Compound & Method & Result \\
\hline
reaction Al(N(CH3)2)2* + TiCpCl3* → Al(N(CH3)2)2Cl* + TiCpCl2* on Al-terminated Al3Ti(110) & rev-vdW-DF2 & Ti-Cl distance in the transition state (breaking bond) 2.99 Å; Al-Cl distance in the transition state (forming bond) 4.21 Å; magnitude of the transition state's imaginary frequency (rigid slab) 60 cm-1; zero-point correction to the forward barrier 0.00 eV \\
reaction TiCl* + H* → Ti* + HCl* on Si-terminated C49-TiSi2(021) (axes a < c < b) & rev-vdW-DF2 & Ti-Cl distance in the transition state (breaking bond) 3.54 Å; Cl-H distance in the transition state (forming bond) 1.63 Å; magnitude of the transition state's imaginary frequency (rigid slab) 840 cm-1; net Bader charge on the adsorbate in the transition state 0.54 e; zero-point correction to the forward barrier -0.10 eV \\